{"formula": "aqueous cleavage of the Sn-O bond of Sn(CH3)2(OH)-OSn(OH)2CH3 (a cluster model of a tin-oxo resist) by acid hydrolysis with H3O⁺", "case": "with 3 extra water molecules treated explicitly, 1 mol L⁻¹ etchant, via hydrolysis", "xc": "ωB97M-V/SMD//B3LYP-D4", "remark": "this method missed its lab check; rough, as its top isn't a saddle; the metal has fewer neighbors than in many solids, so may react far more easily than its film; the metal may hold too few waters; ωB97M-V's barriers on metals are below measured ones; forms with a further bridge, which can be much lower, were left out", "overall free-energy barrier ΔG‡ (25 °C, largest climb from the reactants or any earlier minimum) [kJ mol⁻¹]": 31.6, "log10(k_Eyring/s⁻¹) per bond at 25 °C with 1 mol/L etchant": 7.3}
{"formula": "oxidation of the Si-Si bond in the silicon cluster model Si(SiH3)(OH)2-SiH3 by HOCl in aqueous solution", "case": "3 extra explicit H2O, [etchant] = 1 M, multistep oxidation, not the lowest path found", "xc": "ωB97M-V/C-PCM//B3LYP-D4", "remark": "this method missed its lab check; only the oxidant's O transfer was searched, and its Cl transfer may be much faster", "overall free-energy barrier ΔG‡ (25 °C, largest climb from the reactants or any earlier minimum) [kJ mol⁻¹]": 93.4}
{"formula": "the aqueous cleavage of the Si-H bond of Si(SiH3)(OH)2-H (a cluster model of silicon) by OH⁻ with N(CH3)4⁺", "case": "3 further explicit waters, etchant at 1 mol/L, its parts already together, associative path", "xc": "LC-ωPBE-D3(BJ)/SMD//B3LYP-D4", "remark": "this method missed its lab check", "overall free-energy barrier ΔG‡ (25 °C, largest climb from the reactants or any earlier minimum) [kJ mol⁻¹]": 45.1, "log10(k_Eyring/s⁻¹) per bond at 25 °C with 1 mol/L pre-associated etchant": 4.9}
{"formula": "HF2⁻-driven scission of the Si–P bond of SiF3–PH2, a cluster model of P-doped silicon, in aqueous solution", "case": "plus 3 explicit H2O, etchant conc. 1 M, proceeding associatively", "xc": "ωB97M-V/C-PCM//B3LYP-D4", "remark": "this method missed its lab check; rough, as its top isn't a saddle", "overall free-energy barrier ΔG‡ (25 °C, largest climb from the reactants or any earlier minimum) [kJ mol⁻¹]": 39.1, "log10(k_Eyring/s⁻¹) per bond at 25 °C with 1 mol/L etchant": 5.9}
{"formula": "aqueous cleavage of the Si-Br bond of Si(SiH3)3-Br (a cluster model of silicon after a halogen's etch) by HO2⁻ (keeping its O-O bond)", "case": "plus 3 explicit H2O, etchant conc. 1 M, proceeding associatively", "xc": "ωB97M-V/C-PCM//B3LYP-D4", "remark": "this method missed its lab check; rough, as its top isn't a saddle", "overall free-energy barrier ΔG‡ (25 °C, largest climb from the reactants or any earlier minimum) [kJ mol⁻¹]": 23.8, "log10(k_Eyring/s⁻¹) per bond at 25 °C with 1 mol/L etchant": 8.6}
{"formula": "the aqueous cleavage of the Ge-O bond of Ge(OH)3-OGe(OH)3 (a cluster model of GeO2) by HF2⁻", "case": "4 further explicit waters, etchant at 1 mol/L, associative path", "xc": "PBE0-D3(BJ)/SMD//B3LYP-D4", "remark": "this method missed its lab check", "overall free-energy barrier ΔG‡ (25 °C, largest climb from the reactants or any earlier minimum) [kJ mol⁻¹]": 23.7, "log10(k_Eyring/s⁻¹) per bond at 25 °C with 1 mol/L etchant": 8.6}
{"formula": "the aqueous cleavage of the Si-O bond of Si(OH)2F-OSi(OH)3 (a cluster model of SiO2) by HF", "case": "1 further explicit water, etchant at 1 mol/L, associative path", "xc": "LC-ωPBE-D3(BJ)/SMD//B3LYP-D4", "remark": "this method missed its lab check", "overall free-energy barrier ΔG‡ (25 °C, largest climb from the reactants or any earlier minimum) [kJ mol⁻¹]": 58.4, "log10(k_Eyring/s⁻¹) per bond at 25 °C with 1 mol/L etchant": 2.6}
{"formula": "the aqueous cleavage of the Ge-Si bond of GeH2(SiH3)-SiH3 (a cluster model of SiGe) by F⁻", "case": "4 further explicit waters, etchant at 1 mol/L, direct path with no adduct", "xc": "ωB97M-V/SMD//B3LYP-D4", "remark": "this method missed its lab check; ωB97M-V's barriers for Ge and SiGe are far above those from measured etch rates", "overall free-energy barrier ΔG‡ (25 °C, largest climb from the reactants or any earlier minimum) [kJ mol⁻¹]": 166.7, "log10(k_Eyring/s⁻¹) per bond at 25 °C with 1 mol/L etchant": -16.4, "log_10 of the per-bond second-order Eyring rate constant (M⁻¹ s⁻¹) at 25 °C in the dilute limit": -16.4}
{"formula": "aqueous cleavage of the Si-Si bond of Si(OH)3-SiH2CH3 (a cluster model of carbon-doped silicon) by HF", "case": "3 additional explicit H₂O, etchant at 1 mol L⁻¹, alternative pathway (associative) rather than the lowest found", "xc": "LC-ωPBE-D3(BJ)/SMD//B3LYP-D4", "remark": "this method missed its lab check", "overall free-energy barrier ΔG‡ (25 °C, largest climb from the reactants or any earlier minimum) [kJ mol⁻¹]": 135.9}
{"formula": "Si-Si cleavage reaction between F⁻(aq) and the Si(OH)3-SiH2F cluster model of silicon", "case": "3 additional explicit H₂O, etchant at 1 mol L⁻¹, alternative pathway (associative) rather than the lowest found", "xc": "ωB97M-V/SMD//B3LYP-D4", "remark": "this method missed its lab check", "overall free-energy barrier ΔG‡ (25 °C, largest climb from the reactants or any earlier minimum) [kJ mol⁻¹]": 44.4}
{"formula": "reaction of the silicon oxynitride model cluster Si(NH2)2(OH)-OSiH3 with aqueous H2F3⁻ to break the Si–O bond", "case": "3 additional explicit H₂O, etchant at 1 mol L⁻¹, alternative pathway (associative) rather than the lowest found", "xc": "PBE0-D3(BJ)/SMD//B3LYP-D4", "remark": "this method missed its lab check", "overall free-energy barrier ΔG‡ (25 °C, largest climb from the reactants or any earlier minimum) [kJ mol⁻¹]": 96.5}
{"formula": "Si–N bond-breaking step in the wet etching of SiCN (modeled by the Si(CH3)2(NH2)-NHSiH3 cluster) by aqueous HO2⁻ with retention of the etchant's O–O bond", "case": "plus 3 explicit H2O, etchant conc. 1 M, proceeding associatively", "xc": "LC-ωPBE-D3(BJ)/SMD//B3LYP-D4", "remark": "this method missed its lab check; ωB97M-V's Si-N barriers are far below those from measured etch rates", "overall free-energy barrier ΔG‡ (25 °C, largest climb from the reactants or any earlier minimum) [kJ mol⁻¹]": 80.6, "log10(k_Eyring/s⁻¹) per bond at 25 °C with 1 mol/L etchant": -1.3}